First-principles data

monoclinic HfPt2Se6 in C2/m (on the lattice of TiPt2Se6) was studied in r2SCAN+D3(BJ), where its avg. NN distance r_NN equals 2.529 Å and its average nearest-neighbor distance at the 6-coordinate Hf site equals 2.635 Å.

orthorhombic Ge3SeTe2 in Pmmn (+1% biaxial strain in the (100) plane) was studied in DFT-HSE06, where its calculated lowest direct bandgap equals 0.813 eV, its E_strained − E_unstrained equals 0.743 meV per atom and its average in-plane stress (tensile positive) equals 0.603 GPa.

monoclinic CuBS2 in P21 (+1.5% uniaxial strain along [001]) was studied in mBJ, where its average electron effective mass equals 1.79 mₑ.

orthorhombic Ti3Rh2Cu2Al in Pmm2 (+0.8% biaxial strain in the (001) plane) was studied in DFT (LDA), where its average DOS within approximately ±0.2 eV of the Fermi level equals 0.924 states/eV per atom.

Within PBEsol+D3(BJ), chalcopyrite silver aluminium telluride is found to have an enthalpy of formation of -0.20 eV atom⁻¹.

SrPdP6 in C2/m was studied in sX-LDA, where its calculated band gap equals 0.31 eV.

SrMnSO6 in P312 was studied in DFT-PBEsol, where its a equals 4.763 Å, its length of lattice vector c equals 5.323 Å, its crystallographic density D_x equals 4.297 g cm⁻³ and its avg. NN distance r_NN equals 1.787 Å.

Within DFT-PBEsol, monoclinic Sr3Ga2As4 in C2/c (-1.6% biaxial strain in the (100) plane) is found to have an average electron effective mass of 0.29 mₑ.

Within DFT-PBEsol, Zr2AgNi3In2 in P-4m2 is found to have a bulk modulus of 146 GPa.

monoclinic IrNiCu3Al5 in Cm was studied in LAK, where its average DOS within approximately ±0.2 eV of the Fermi level equals 0.298 states/eV per atom.

Within rev-vdW-DF2, WPt4Ir3 in I4/mmm (remark: doubtful: it includes the strain energy of another functional's geometry) is found to have an enthalpy of formation of -0.05 eV atom⁻¹.

CaLa3Pd2Si2 in P1 was studied in DFT-r2SCAN, where its crystallographic density D_x equals 5.808 g cm⁻³, its avg. NN distance r_NN equals 2.834 Å, its a equals 7.421 Å, its unit-cell edge length b equals 7.431 Å, its length of lattice vector c equals 8.437 Å and its average nearest-neighbor distance at the 2-coordinate Pd site equals 2.631 Å.

tetragonal barium titanium oxide (+5.4% shear strain between [100] and [001]) was studied in LDA+U (remark: doubtful), where its E_strained − E_unstrained equals 14.77 meV per atom and its tangential stress equals 7.054 GPa.

2H-ScCuO2 in P63/mmc (+1.5% uniaxial strain along [0001], other dimensions held) was studied in DFT-PBEsol, where its calculated band gap equals 2.31 eV. In experiments on unstrained ScCuO2 (phase not stated), the optical gap is 3.3 eV.

Within r2SCAN+D3(BJ), monoclinic TiSn2Pt2Se10 in C2/m (at 1.5 GPa) is found to have an average DOS within approximately ±0.4 eV of the Fermi level of 0.156 states/eV per atom.

Within HSE06+BSE, orthorhombic YGa3N4 in Pmm2 is found to have a refractive index at 589 nm including excitonic effects of 2.722.

Within LAK, Ge3Se2Te in P2/m (remark: doubtful: it includes the strain energy of another functional's geometry) is found to have an enthalpy of formation of 0.07 eV atom⁻¹.

Within DFT-HSE06, ZrB2C in R-3m is found to have an enthalpy of formation of -0.43 eV atom⁻¹.

Within MACE-MPA-0 (machine-learned potential), orthorhombic La2Cu2AlInGa4 in Pmm2 (-1.5% biaxial strain in the (100) plane) is found to have an E_strained − E_unstrained of 4.115 meV per atom and an average in-plane stress (tensile positive) of -2.226 GPa.

monoclinic RbSc5Te8 in C2/m (+2% uniaxial strain along [100]) was studied in r2SCAN0, where its calculated lowest direct bandgap equals 2.173 eV.

Within PET-OMAD-S (machine-learned potential), orthorhombic Ta5Nb4 in Fmmm (-2.25% uniaxial strain along [010]) is found to have a cell volume per atom of 17.6 Å³/atom.

Within SevenNet-0+D3(BJ) (machine-learned potential), monoclinic C4Se6 in P21/c (at 1 GPa) is found to have a cell volume per atom of 19.3 Å³/atom.

trigonal Hf3PtSe8 in P-3m1 (-4.5% biaxial strain in the (0001) plane) was studied in HSE06+D3(BJ), where its calculated band gap equals 0.34 eV.

Within LAK, tetragonal Y3AgO in P4/mbm is found to have an average DOS within approximately ±0.2 eV of the Fermi level of 0.640 states/eV per atom.